## MnBiS2Cl [Pnma], neutral Cl vacancy, 40-atom cell, from the pure elements
r2SCAN+rVV10 results
remark: not the ground state; doubtful: it includes the strain energy of another functional's geometry
formation energy: 3.83 eV